GGA-PBEsol predicts that Li2HgGeS2Te2 (Fmm2, orthorhombic) has a lowest Γ-point phonon frequency excluding acoustic modes (imaginary reported as negative) of 21.97 cm^-1.
PBEsol+SOC predicts that CuPt (P4/nmm, tetragonal) has a density of states N(E) averaged over approximately EF ± 0.2 eV of 0.634 states/eV per atom.
r2SCAN meta-GGA predicts that CsSn4Bi3 (P4/mmm, tetragonal) has a density of states N(E) averaged over approximately EF ± 0.2 eV of 0.450 states/eV per atom.
r2SCAN meta-GGA predicts that Sr4Sb2O (I4mm, tetragonal) ((001) biaxial strain, ε∥ = +2.4%, ε⊥ = 0) has a lowest Γ-point phonon frequency excluding acoustic modes (imaginary reported as negative) of 50.52 cm^-1, an average high-frequency dielectric constant of 7.108 and a directionally averaged long-wavelength refractive index of 2.666.